DFT results

crystal & symmetry & method & result \\
\hline
C1 Ce1 Co1 & No. 14 & DFT (r2SCAN) & maximum atomic magnetic moment μ_max 0.78 μ_B; μ_0M 0.26 T; magnitude of the spin polarization at the Fermi level 90 %; energy of the lowest non-ferromagnetic order relative to the ferromagnetic state 4 meV per magnetic atom \\
Li10 Mn1 O6 & No. 62 & r²SCAN+U & cell volume per atom 8.8 Å³/atom \\